We ran transition-state theory on HSE06-D3(BJ)//r²SCAN+rVV10 on the reaction HCOOH → O2CH* + H* (by O-H scission, opening one of the surface's Si-O bonds) on methylated a-SiO2 slab modeling SiOCH, bearing 2.8 Si-CH3 groups and 1.4 OH groups per nm² (in-plane cell area 1.45 nm², pressure of the gas 10 Pa) (remark: r2SCAN+rVV10 missed its lab check on sticking probabilities; one patch of a glass that a learned potential made; the product can fall back, so it assumes a further step that takes 1 s; the slab may have a lower form; with estimated vibrations) and found that its log10 of the net rate per site in s⁻¹, ignoring competing reactions (150 °C) is -17.8, its log10 of the net rate per site in s⁻¹, ignoring competing reactions (250 °C) is -17.1, its log10 of the net rate per site in s⁻¹, ignoring competing reactions (350 °C) is -16.7 and its log10 of the net rate per site in s⁻¹, ignoring competing reactions (450 °C) is -16.4.
We ran transition-state theory on optB88-vdW//r²SCAN+rVV10 on the reaction N-H* + AlCl3 → N-AlCl2* + HCl on amorphous Si3N4 with 4.3 NH2 and 4.3 NH per nm² (1.16 nm² cell, gas at 10 Pa) (remark: r2SCAN+rVV10 missed its lab check on sticking probabilities; its edge-sharing tetrahedra may be unusually reactive; one patch of a glass that a learned potential made; the adsorbed by-product has given its proton to another atom; the slab has a lower form) and found that its log10 of the net rate per site in s⁻¹, ignoring competing reactions (150 °C) is -1.2, its log10 of the net rate per site in s⁻¹, ignoring competing reactions (250 °C) is 1.8, its log10 of the net rate per site in s⁻¹, ignoring competing reactions (350 °C) is 3.6 and its log10 of the net rate per site in s⁻¹, ignoring competing reactions (450 °C) is 4.2.
We ran transition-state theory on optB88-vdW//r²SCAN+rVV10 on the reaction [C5H7O2]* + Ru(cymene)(chd) → [C5H7O2]Ru(cymene)* + chd (Ru(cymene)(chd) = (1,3-cyclohexadiene)(p-cymene)ruthenium) at a full inhibitor layer of acetylacetone (enol) (bound by Hacac → C5H7O2* + ½ H2; 2.5 per nm²) on bare Ru(0001) (1.57 nm² cell, gas at 10 Pa) (remark: not checked against measurements; from a constrained structure, not a true saddle; other bonds change too; the products lie above the transition state; with estimated vibrations) and found that its log10 of the net rate per site in s⁻¹, ignoring competing reactions (150 °C) is -23.3, its log10 of the net rate per site in s⁻¹, ignoring competing reactions (250 °C) is -18.9 and its log10 of the net rate per site in s⁻¹, ignoring competing reactions (350 °C) is -15.9.
When the reaction O-H* + MoOF4 → O-MoOF3* + HF on hydroxylated monoclinic ZrO2 (-111) surface with a bridging OH density of 4.5 nm⁻² (in-plane cell area 1.33 nm², pressure of the gas 10 Pa) is calculated with transition-state theory on rev-vdW-DF2//r²SCAN+rVV10 (remark: this method missed its lab check on sticking probabilities; a lower path may exist; includes a rearrangement of the surface; other bonds change too), the log10 of the net rate per site in s⁻¹, ignoring competing reactions (150 °C) is 4.2, the log10 of the net rate per site in s⁻¹, ignoring competing reactions (250 °C) is 4.2, the log10 of the net rate per site in s⁻¹, ignoring competing reactions (350 °C) is 4.2 and the log10 of the net rate per site in s⁻¹, ignoring competing reactions (450 °C) is 4.2.
We ran transition-state theory on optB88-vdW//r²SCAN+rVV10 on the reaction 2 SiC4H11O3* → SiC4H10O3* + C4H10 + SiH2O3* at a full inhibitor layer of butyltrihydroxysilane (bound by Si(nBu)(OH)3 → SiC4H11O3* + ½ H2; 5.4 per nm²) on bare tungsten(110) (A = 1.48 nm² per cell) (remark: r2SCAN+rVV10 missed its lab check on layers' densities and losses; other bonds change too; the products may lie far above their lowest places) and found that its log10 of the net rate per site in s⁻¹, ignoring competing reactions (150 °C) is -13.1, its log10 of the net rate per site in s⁻¹, ignoring competing reactions (250 °C) is -8.0, its log10 of the net rate per site in s⁻¹, ignoring competing reactions (350 °C) is -4.4 and its log10 of the net rate per site in s⁻¹, ignoring competing reactions (450 °C) is -1.9.
We ran transition-state theory on ωB97M-V//r²SCAN+rVV10 on the reaction Mo(cht)(CO)3 → Mo(cht)(CO)2* + CO (Mo(cht)(CO)3 = tricarbonyl(cycloheptatriene)molybdenum) at a full inhibitor layer of acetic acid (bound by AcOH + OH* → C2H3O2* + H2O; 5.4 per nm²), less one molecule per cell, on amorphous Al2O3 with 7.2×10¹⁴ OH/cm² (in-plane cell area 1.11 nm², pressure of the gas 10 Pa) (remark: not checked against measurements; a spectator ligand has slipped on or left its metal; one patch of a glass that a learned potential made; the reference layer relaxed to a lower form; the slab has a lower form; with estimated vibrations) and found that its log10 of the net rate per site in s⁻¹, ignoring competing reactions (150 °C) is -20.2, its log10 of the net rate per site in s⁻¹, ignoring competing reactions (250 °C) is -16.8 and its log10 of the net rate per site in s⁻¹, ignoring competing reactions (350 °C) is -14.4.
We ran transition-state theory on HSE06-D3(BJ)//r²SCAN+rVV10 on the reaction O-[C4H12NSi]* + Ru(EtCp)2 → O-Ru(EtCp)* + [C4H12NSi]EtCp* (Ru(EtCp)2 = bis(ethylcyclopentadienyl)ruthenium) at a full inhibitor layer of bis(dimethylamino)dimethylsilane (bound by SiMe2(NMe2)2 + H* → SiC4H12N* + C2H7N; 2.0 per nm²), less one molecule per cell, on amorphous TiO2 with 4.1×10¹⁴ OH/cm² (in-plane cell area 1.46 nm², pressure of the gas 10 Pa) (remark: not checked against measurements; an unconfirmed saddle; one patch of a glass that a learned potential made; the product can fall back, so it assumes a further step that takes 1 s; with estimated vibrations) and found that its log10 of the net rate per site in s⁻¹, ignoring competing reactions (150 °C) is -38.7, its log10 of the net rate per site in s⁻¹, ignoring competing reactions (250 °C) is -34.1 and its log10 of the net rate per site in s⁻¹, ignoring competing reactions (350 °C) is -31.0.
We ran transition-state theory on HSE06-D3(BJ)//r²SCAN+rVV10 on the reaction SiPh(OMe)3 → SiPh(OMe)2* + OMe* (SiPh(OMe)3 = trimethoxy(phenyl)silane) on amorphous HfO2 with 6.7 OH per nm² (1.19 nm² cell, gas at 10 Pa) (remark: r2SCAN+rVV10 missed its lab check on sticking probabilities; a lower path may exist; a proton moves first, over the path's highest saddle; includes a surface proton's move; one patch of a glass that a learned potential made; other bonds change too; the product can fall back, so it assumes a further step that takes 1 s) and found that its log10 of the net rate per site in s⁻¹, ignoring competing reactions (150 °C) is 0.5, its log10 of the net rate per site in s⁻¹, ignoring competing reactions (250 °C) is 0.1, its log10 of the net rate per site in s⁻¹, ignoring competing reactions (350 °C) is -2.5 and its log10 of the net rate per site in s⁻¹, ignoring competing reactions (450 °C) is -4.4.
When the reaction CH3O3S* → CH3O2S* + O* at a full inhibitor layer of methanesulfonic acid (bound by MeSO3H → CH3SO3* + ½ H2; 5.4 per nm²) on bare copper(111) (A = 1.48 nm² per cell) is calculated with transition-state theory on optB88-vdW//r²SCAN+rVV10 (remark: r2SCAN+rVV10 missed its lab check on layers' densities and losses; faster ways of decomposing weren't searched; other bonds change too; the initial surface has a lower form; the product can fall back, so it assumes a further step that takes 1 s; the products may lie far above their lowest places), the log10 of the net rate per site in s⁻¹, ignoring competing reactions (150 °C) is -7.7, the log10 of the net rate per site in s⁻¹, ignoring competing reactions (250 °C) is -6.2, the log10 of the net rate per site in s⁻¹, ignoring competing reactions (350 °C) is -5.2 and the log10 of the net rate per site in s⁻¹, ignoring competing reactions (450 °C) is -4.5.
When the reaction [C4H9O3P]H* + Hf(NMe2)4 → [C4H9O3P]Hf(NMe2)3* + HNMe2 (Hf(NMe2)4 = tetrakis(dimethylamido)hafnium) at a full inhibitor layer of butylphosphonic acid (bound by BuPO3H2 + OH* → PC4H10O3* + H2O; 4.7 per nm²), less one molecule per cell, on amorphous Ta2O5 with 4.7×10¹⁴ OH/cm² (in-plane cell area 1.27 nm², pressure of the gas 10 Pa) is calculated with transition-state theory on rev-vdW-DF2//r²SCAN+rVV10 (remark: not checked against measurements; one patch of a glass that a learned potential made; the reference layer relaxed to a lower form; the slab has a lower form; with estimated vibrations), the log10 of the net rate per site in s⁻¹, ignoring competing reactions (150 °C) is 3.4, the log10 of the net rate per site in s⁻¹, ignoring competing reactions (250 °C) is 2.0 and the log10 of the net rate per site in s⁻¹, ignoring competing reactions (350 °C) is 0.9.
When the reaction RuO4 → RuO4* (between the inhibitors) at a full inhibitor layer of acetylacetone (enol) (bound by Hacac → C5H7O2* + ½ H2; 3.4 per nm²) on bare TiN(100) (1.78 nm² cell, gas at 10 Pa) is calculated with transition-state theory on rev-vdW-DF2//r²SCAN+rVV10 (remark: not checked against measurements; each molecule is taken to wait as the bound ion; from a constrained structure, not a true saddle; its electronic state is in doubt; other bonds change too; the adsorbed precursor is ionized, so this holds only at about one per cell; the top may be a constrained point on the way into the layer; with estimated vibrations), the log10 of the net rate per site in s⁻¹, ignoring competing reactions (150 °C) is -1.5, the log10 of the net rate per site in s⁻¹, ignoring competing reactions (250 °C) is 1.0 and the log10 of the net rate per site in s⁻¹, ignoring competing reactions (350 °C) is 1.8.
We ran transition-state theory on rev-vdW-DF2//r²SCAN+rVV10 on the reaction MoO2Cl2 → MoOCl* + O* + Cl* (in which further bonds part too, opening one of the surface's Si-Si bonds, with one of its O inserted into a bond of the surface) on Si(100)-(2×1):Cl with one Cl per dimer atom (in-plane cell area 1.18 nm², pressure of the gas 10 Pa) (remark: this method missed its lab check on sticking probabilities; a lower path may exist; a structure isn't fully relaxed; its electronic state is in doubt; other bonds change too; the product can fall back, so it assumes a further step that takes 1 s; the saddle may be that of another motion; with estimated vibrations) and found that its log10 of the net rate per site in s⁻¹, ignoring competing reactions (150 °C) is -28.6, its log10 of the net rate per site in s⁻¹, ignoring competing reactions (250 °C) is -25.8, its log10 of the net rate per site in s⁻¹, ignoring competing reactions (350 °C) is -23.9 and its log10 of the net rate per site in s⁻¹, ignoring competing reactions (450 °C) is -22.5.
When the reaction MoCp2H2 → MoH(C5H5)2* + H* (MoCp2H2 = bis(cyclopentadienyl)dihydridomolybdenum) at a full inhibitor layer of acetic acid (bound by AcOH → C2H3O* + O* + ½ H2; 3.9 per nm²), less one molecule per cell, on bare Mo(110) (1.54 nm² cell, gas at 10 Pa) is calculated with transition-state theory on optB88-vdW//r²SCAN+rVV10 (remark: not checked against measurements; a higher saddle may lie on the way; an unconfirmed saddle; assumes that the H is carried off; the inhibitors move aside, over an unknown barrier; with estimated vibrations), the log10 of the net rate per site in s⁻¹, ignoring competing reactions (150 °C) is 2.2, the log10 of the net rate per site in s⁻¹, ignoring competing reactions (250 °C) is 3.4 and the log10 of the net rate per site in s⁻¹, ignoring competing reactions (350 °C) is 2.7.
When the reaction O-[C3H9Si]* + Ru(EtCp)2 → O-Ru(EtCp)* + [C3H9Si]EtCp (Ru(EtCp)2 = bis(ethylcyclopentadienyl)ruthenium) at a full inhibitor layer of (dimethylamino)trimethylsilane (bound by SiMe3(NMe2) + H* → SiC3H9* + C2H7N; 2.8 per nm²) on model native oxide of Cu: Cu2O(100), bridging OH coverage 5.6 per nm² (in-plane cell area 1.43 nm², pressure of the gas 10 Pa) is calculated with transition-state theory on optB88-vdW//r²SCAN+rVV10 (remark: not checked against measurements; from a constrained structure, not a true saddle; the final products' energy is unknown; with estimated vibrations), the log10 of the net rate per site in s⁻¹, ignoring competing reactions (150 °C) is -58.5, the log10 of the net rate per site in s⁻¹, ignoring competing reactions (250 °C) is -47.4 and the log10 of the net rate per site in s⁻¹, ignoring competing reactions (350 °C) is -39.8.
We ran transition-state theory on optB88-vdW//r²SCAN+rVV10 on the reaction MoO2Cl2 → MoO2Cl* + Cl* on clean CoSi2(111) terminated by a Si-Co-Si trilayer (in-plane cell area 1.10 nm², pressure of the gas 10 Pa) (remark: r2SCAN+rVV10 missed its lab check on sticking probabilities; a higher saddle may lie on the way; other bonds change too; the adsorbed molecule has a nearly broken bond; the product can fall back, so it assumes a further step that takes 1 s) and found that its log10 of the net rate per site in s⁻¹, ignoring competing reactions (150 °C) is -2.7, its log10 of the net rate per site in s⁻¹, ignoring competing reactions (250 °C) is -2.2, its log10 of the net rate per site in s⁻¹, ignoring competing reactions (350 °C) is -1.9 and its log10 of the net rate per site in s⁻¹, ignoring competing reactions (450 °C) is -1.7.